DFT results

Calculations on Ge3Si in C2/m (-0.8% biaxial strain in the (100) plane) with GFN1-xTB (tight binding) (remark: without LO-TO splitting) yield a top optical phonon of 395 cm⁻¹.

Calculations on 1T-SnSSe (+3.6% uniaxial strain along [11-20]) with PBE+D3(BJ) yield a lattice constant a of 3.766 Å, a lattice constant c of 5.817 Å, a density of 5.226 g/cm³, a mean distance to the nearest neighbour of 2.621 Å, a shortest distance from Se to its first shell of neighbours of 2.684 Å and a longest distance from Se to its first shell of neighbours of 2.728 Å.

With DFT (PBEsol), we obtain for Pd3Ag3Sn2 in Pmm2 an energy of formation of -0.28 eV per atom.

With r2SCAN meta-GGA, we obtain for Zn3S2Se in P3m1 a volume of 20.6 Å³ per atom.

With DFT (PBEsol), we obtain for Ag5Cl4Br in C2/m (+1.5% biaxial strain in the (001) plane) a volume of 20.9 Å³ per atom.

Calculations on Na2Mn2AsSb in P4mm (-2.4% uniaxial strain along [110]) with DFT (PBE) yield a largest spin moment on one atom of 3.975 μB.

Calculations on Ca2CrGaO5 in Ima2 with r2SCAN meta-GGA yield a largest spin moment on one atom of 2.790 μB.

Calculations on RuVCN in P3m1 (on the lattice of RuMoCN) with PBE+SOC yield a density of states within about 0.2 eV of the Fermi level of 0.664 states/eV per atom.

Calculations on Hf3SSe5 in P3m1 (at 4 GPa) with PBE+D3(BJ) yield a computed band gap of 0.00 eV.

Calculations on Al2PSb in P3m1 (at 3 GPa) with DFT-LDA yield a lowest optical phonon at the zone centre (negative if imaginary) of 56.76 cm⁻¹.

With DFT-LDA, we obtain for Pt3SSe5 in P3m1 (+3% biaxial strain in the (0001) plane) a computed band gap of 0.00 eV.

With DFT (PBE), we obtain for Cu2ClBr in P3m1 (+0.8% biaxial strain in the (0001) plane) a strain normal to the (0001) plane of -0.726 %.